Q: What does r2SCAN+rVV10 give for Nb5Al3 (I4/mcm, #140)?
A: The elongation of the equilibrium shape is 1, the flatness of the equilibrium shape is 1.022, the share of the equilibrium shape on its main form of face is 31 %, the mean surface energy of the equilibrium shape is 2.54 J/m², the formation energy of a 5 nm particle is 0.026 eV per atom and the sphericity of the equilibrium shape is 0.98.